{"formula": "SrPd2Pt3", "sg": "P6/mmm", "case": "(11-21) surface", "xc": "r2SCAN meta-GGA", "WF [eV]": 4.47}
{"formula": "InAsS3", "sg": "Cmc21, #36", "xc": "DD-RSH-CAM with spin-orbit coupling", "calculated E_g [eV]": 1.53}
{"formula": "polar orthorhombic ZrO2", "case": "Mg_Zr", "xc": "the study of a defect (r²SCAN, along one configuration coordinate)", "full width at half maximum of the defect emission at room temperature [eV]": 1.18, "total Huang-Rhys (HR) factor of the defect centre": 66.2}
{"formula": "ordered Hf0.5Zr0.5S3", "sg": "Pm, #6", "xc": "HSE06 hybrid DFT", "calculated minimum vertical gap between the valence and conduction bands [eV]": 2.02}